Task: estimate the BLYP result for a film with its surfaces parallel to the (010) planes of Ir<sub>2</sub>CaB<sub>2</sub> (thickness ~9 Å, Sr replacing the outermost Ca atoms).
Answer: density of states within about 0.2 eV of the Fermi energy 0.418 states/eV per atom

Task: estimate the GGA-PBEsol result for a neutral carbon vacancy (site 2 of 2) in MoY<sub>3</sub>C<sub>3</sub> (Cmcm) (calculated in a cell of 28 atoms).
Answer: density of states within about 0.4 eV of the Fermi energy 0.564 states/eV per atom